Computed values

* Ti5Te in C2/m, with the lattice vectors of Zr5Te: r²SCAN lowest zone-centre optic mode frequency (negative when imaginary) 37.24 cm⁻¹
* La3InS6 in R3: SevenNet-0 (machine-learned potential) lowest zone-centre optic mode frequency (negative when imaginary) 65.31 cm⁻¹
* hexagonal molybdenum monophosphide, +1.5% [11-20]/[1-100] shear strain: r²SCAN lowest zone-centre optic mode frequency (negative when imaginary) 397.2 cm⁻¹, electron-phonon coupling constant λ 0.282, electron mean free path (EMFP) at 300 K 10.58 nm
* NaLaRuH6 in F-43m, +4.5% [001]/[110] shear strain: r²SCAN lowest zone-centre optic mode frequency (negative when imaginary) 147.8 cm⁻¹, mean clamped-ion dielectric constant 4.916, orientationally averaged refractive index in the long-wavelength limit 2.217
* Al2BP2As in I-4m2, +1% uniaxial strain along [100]: r²SCAN lowest zone-centre optic mode frequency (negative when imaginary) 107.6 cm⁻¹, directionally averaged lattice thermal conductivity κL at 300 K 28.99 W/mK, κL perpendicular to c at 300 K 33.72 W/mK, directionally averaged lattice thermal conductivity at 300 K without isotope scattering 29.13 W/mK
* Ba5Sb2OTe in P4/mmm: PBEsol lowest zone-centre optic mode frequency (negative when imaginary) -60.97 cm⁻¹
* ordered GaP0.8As0.2 in I-4: GFN1-xTB (tight binding) lowest zone-centre optic mode frequency (negative when imaginary) 89.54 cm⁻¹
* BaBi2S4 in R-3m: rVV10 lowest zone-centre optic mode frequency (negative when imaginary) 27.01 cm⁻¹
* Ta2NbMoP4 in Pmm2: MACE-MPA-0 (machine-learned potential) lowest zone-centre optic mode frequency (negative when imaginary) 81.93 cm⁻¹
* La3As2Se in Immm, with the lattice vectors of La3As2S: r²SCAN lowest zone-centre optic mode frequency (negative when imaginary) 88.01 cm⁻¹
* Zr2Pt2GePb in R3m: SevenNet-0 (machine-learned potential) lowest zone-centre optic mode frequency (negative when imaginary) 47.71 cm⁻¹
* ScTe (scandium monotelluride) in P63/mmc, external pressure of 1.5 GPa: PBEsol lowest zone-centre optic mode frequency (negative when imaginary) 79.71 cm⁻¹
* Al2Se2Te in I41md: r²SCAN lowest zone-centre optic mode frequency (negative when imaginary) 49.37 cm⁻¹, mean clamped-ion dielectric constant 5.317, orientationally averaged refractive index in the long-wavelength limit 2.306, optical birefringence (extraordinary minus ordinary) -0.063
* pyrite palladium diselenide: PET-OMAD-S (machine-learned potential) lowest zone-centre optic mode frequency (negative when imaginary) 53.94 cm⁻¹
* GaSCl in P21/m: LDA lowest zone-centre optic mode frequency (negative when imaginary) 63.87 cm⁻¹
* CaMgAl in Imma: HISS lowest zone-centre optic mode frequency (negative when imaginary) 130.9 cm⁻¹
* Nb5Ga in P2/m, -0.75% [100] uniaxial strain: r²SCAN lowest zone-centre optic mode frequency (negative when imaginary) 102.0 cm⁻¹
* ZnV2O6 (zinc metavanadate) in C2, (100) biaxial strain, ε = -1.5%: PBEsol lowest zone-centre optic mode frequency (negative when imaginary) 26.65 cm⁻¹, mean clamped-ion dielectric constant 5.214, orientationally averaged refractive index in the long-wavelength limit 2.284
* CsLi2TeCl in I4mm: PET-OMAD-S (machine-learned potential) lowest zone-centre optic mode frequency (negative when imaginary) 53.64 cm⁻¹
* PbSn4O9 in C2: MACE-MPA-0 (machine-learned potential) lowest zone-centre optic mode frequency (negative when imaginary) 33.67 cm⁻¹
* Mo2CuC in P63/mmc: PBEsol lowest zone-centre optic mode frequency (negative when imaginary) 62.14 cm⁻¹
* In3As2Sb in P63mc: r²SCAN (remark: metallic, and in good metals electrons carry most of the heat; the lattice part leaves out scattering by electrons, so may be too high) lowest zone-centre optic mode frequency (negative when imaginary) 24.62 cm⁻¹, directionally averaged lattice thermal conductivity κL at 300 K 11.53 W/mK, κL perpendicular to c at 300 K 12.54 W/mK, phonon thermal conductivity along the c-axis at 300 K 9.505 W/mK, directionally averaged lattice thermal conductivity at 300 K without isotope scattering 11.56 W/mK
* Ba2LaNbO6 in C2/m, [100] axis strained by +2%, remaining dimensions unchanged: PBEsol lowest zone-centre optic mode frequency (negative when imaginary) 41.69 cm⁻¹
* CaIrPtSi2 in I-4m2: PBEsol lowest zone-centre optic mode frequency (negative when imaginary) 105.7 cm⁻¹
* RuPt in P4/mmm: vdW-DF-cx lowest zone-centre optic mode frequency (negative when imaginary) 158.4 cm⁻¹
* K2GeBr4 in C2/m, with the lattice vectors of K2SnBr4: rev-vdW-DF2 (remark: doubtful: it relaxed to a cell whose proportions differ from the given one's by over 8%) lowest zone-centre optic mode frequency (negative when imaginary) -63.59 cm⁻¹
* Cs3KAu2AsP in Pm: PBEsol lowest zone-centre optic mode frequency (negative when imaginary) 36.48 cm⁻¹
* Co2NbSi2 in I4/mmm, (100)-plane biaxial strain: +2.4%, cell clamped out of plane: PBEsol lowest zone-centre optic mode frequency (negative when imaginary) 131.7 cm⁻¹
* LiZrNO in Pmmn: SevenNet-l3i5+D3(BJ) (machine-learned potential) lowest zone-centre optic mode frequency (negative when imaginary) 98.75 cm⁻¹
* Ta2PtCu3 in R-3m: r²SCAN lowest zone-centre optic mode frequency (negative when imaginary) 71.20 cm⁻¹
* LuOsSi3 in I4mm: HSEsol+SOC lowest zone-centre optic mode frequency (negative when imaginary) 98.17 cm⁻¹
* Ta2WN3 in P-62c: PET-OMat-S (machine-learned potential) lowest zone-centre optic mode frequency (negative when imaginary) 136.9 cm⁻¹